Computed values

* m-HfO2, arsenic on the oxygen site, on the O site with 3 Hf neighbours at a mean 2.08 Å, net spin 0 μB at charge +7 and 1 μB at charge +6: DFT-HSE06 (remark: it has rearranged away from the named sites; one charge is never the lowest (negative U); an unsure charge correction) trap level Et − Ev (7+/6+) 2.14 eV, trap depth Ec − Et (7+/6+) 3.58 eV
* alpha-SnO in P4/nmm, Ga on Sn's site: DD-RSH-CAM (remark: an unsure finite-size correction; may be too deep; a charge may not be stable; the host's gap may be too wide; a less sure level; this method missed its lab check) trap level Et − Ev (+/0) 0.03 eV, trap depth Ec − Et (+/0) 0.47 eV
* CuAu-I AlGaAs2, interstitial silver, an ordered alloy: r2SCAN with HSE06 band edges (remark: a lower state may be missing; the guest may have taken a host atom's site; less sure for a partly filled d or f shell) trap level Et − Ev (+/-) 1.50 eV, trap depth Ec − Et (+/-) 0.34 eV
* substitutional Co on the N site (Co_N) in freestanding monolayer h-BN: DFT-HSE06 (remark: such values missed their lab check) trap level Et − Ev (+/0) 1.39 eV, absolute (+1/0) transition level (vacuum level = 0) -5.18 eV, trap level Et − Ev (0/-) 4.86 eV, absolute (0/-1) transition level (vacuum level = 0) -1.71 eV
* beta-Ga2O3 in No. 12, gold on the gallium site, on the 4i site with 6 O neighbours at a mean 2.00 Å: DFT-HSE06 (remark: spin-orbit coupling matters here, and is left out; less sure for a partly filled d or f shell; the host's gap may be too narrow) trap level Et − Ev (2+/+) 1.38 eV, trap depth Ec − Et (2+/+) 2.84 eV, trap level Et − Ev (+/0) 2.02 eV, trap depth Ec − Et (+/0) 2.21 eV, trap level Et − Ev (0/-) 3.25 eV, trap depth Ec − Et (0/-) 0.98 eV
* ferroelectric TaLiO3, interstitial arsenic: r2SCAN with HSE06 band edges (remark: a lower state may be missing; the host's gap is unsure; the guest may have taken a host atom's site) trap level Et − Ev (3+/+) 4.19 eV, trap depth Ec − Et (3+/+) 1.25 eV, trap level Et − Ev (+/-) 4.24 eV, trap depth Ec − Et (+/-) 1.20 eV
* ZrHfO4 in No. 7, antimony on the hafnium site, an ordered alloy, in its lowest form at each charge: DFT-HSE06 (remark: not checked against measurements) trap level Et − Ev (+/-) 3.26 eV, d(ET − EV)/dp, +1/-1 level 24 meV/GPa, linear pressure coefficient of E_CBM − ε(+1/-1) -14 meV/GPa
* cubic Y2O3 in No. 206, barium on the yttrium site, on the 8a site with 6 O neighbours at a mean 2.28 Å: r2SCAN with HSE06 band edges + a polaron self-interaction correction (remark: the host's gap may be too narrow; this method missed its lab check) trap level Et − Ev (0/-) 1.14 eV, trap depth Ec − Et (0/-) 4.52 eV
* beta-Si3N4 in P63/m, Pd on Si's site, net spin 2 μB at charge -2 and 1 μB at charge -3: DD-r2SCAN trap level Et − Ev (2-/3-) 4.78 eV, trap depth Ec − Et (2-/3-) 2.17 eV
* paratellurite (TeO2), interstitial nitrogen: DFT-HSE06 (remark: a lower state may be missing; the host's gap may be too narrow; this method missed its lab check) trap level Et − Ev (3+/0) 1.68 eV, trap depth Ec − Et (3+/0) 2.53 eV
* alpha-GeTe in R3m, interstitial Ti: G₀W₀@r2SCAN + r2SCAN+rVV10 relaxation energies (remark: a lower state may be missing; spin-orbit coupling matters here, and is left out; less sure for a partly filled d or f shell; a charge may not be stable; not converged with the cell's size; not checked against measurements) trap level Et − Ev (4+/3+) 0.11 eV
* As2Se3 in No. 12, interstitial nickel: G₀W₀@r2SCAN + r2SCAN+rVV10 relaxation energies (remark: a lower state may be missing; less sure for a partly filled d or f shell; a charge may not be stable; not converged with the cell's size; not checked against measurements) trap level Et − Ev (+/0) 0.40 eV
* W on S's site in free-standing monolayer WS2 (2H) under 2% biaxial compression: r2SCAN+rVV10 with spin–orbit coupling (remark: the same atoms are lower as another defect; such values missed their lab check) trap level Et − Ev (+/0) 0.59 eV, trap depth Ec − Et (+/0) 1.17 eV, absolute (+1/0) transition level (vacuum level = 0) -5.07 eV, trap level Et − Ev (0/-) 1.62 eV, trap depth Ec − Et (0/-) 0.14 eV, absolute (0/-1) transition level (vacuum level = 0) -4.03 eV
* Co on Hf's site in free-standing monolayer 1T-HfS2: DFT-HSE06 (remark: such values missed their lab check) trap level Et − Ev (+/0) 0.12 eV, trap depth Ec − Et (+/0) 2.06 eV, absolute (+1/0) transition level (vacuum level = 0) -6.94 eV, trap level Et − Ev (0/-) 0.77 eV, trap depth Ec − Et (0/-) 1.41 eV, absolute (0/-1) transition level (vacuum level = 0) -6.29 eV
* cubic diamond (C), substitutional palladium: G₀W₀@r2SCAN + r2SCAN relaxation energies (remark: less sure for a partly filled d or f shell; an unsure finite-size correction; the host's gap may be too narrow; not converged with the cell's size; not checked against measurements) trap level Et − Ev (2+/+) 1.24 eV
* B-Ta2O5 in C2/c, S on O's site, on the 4e site with 2 Ta neighbours at a mean 1.91 Å: DFT-HSE06 (remark: an unsure finite-size correction; the host's gap is unsure) trap level Et − Ev (6+/0) 2.21 eV, trap depth Ec − Et (6+/0) 2.55 eV